Computed values

Calculations on a (001) film of Sr2PdIn2 (about 11 Å thick (on the ordered crystal's own axes), with Al for the outermost In) with HSE yield a density of states N(E) averaged over approximately E_F ± 0.2 eV of 0.526 states/eV per atom.
Calculations on a neutral S vacancy (site 3 of 7) in W3VS7Se [Pm] (24-atom cell, from the pure elements) with r2SCAN+D3(BJ) yield an E_f of 3.35 eV.
Calculations on InAl5N3As3 [Cm] with GGA-PBEsol yield a density of states N(E) averaged over approximately E_F ± 0.4 eV of 0.073 states/eV per atom.
With HSE, we obtain for P substituting for As (next to 3 Al and 1 In) in In2Al4As3Sb3 [P1] (1 in 6) a calculated max. energy gap near E_F of 1.033 eV and a calculated energy gap between occupied and unoccupied states of 1.033 eV.
With HSE, we obtain for the Co7Ge3(110) surface [C2/m, No. 12] (14.3 Å film) a magnetic moment of 1.17 μB per atom.
With GGA-PBEsol, we obtain for Pd_{Rh} in Mg5RhAg [P4/mmm, No. 123] (1 in 4) a ΔE_sub of -0.39 eV.
With optB88-vdW, we obtain for Ni_{V} in cubic trivanadium silicide (1 in 24) a density of states N(E) averaged over approximately E_F ± 0.4 eV of 1.106 states/eV per atom.
With PET-OMat-S (machine-learned potential), we obtain for Au2AgSn4 [R-3m, No. 166] a formation energy per atom of -0.12 eV atom⁻¹.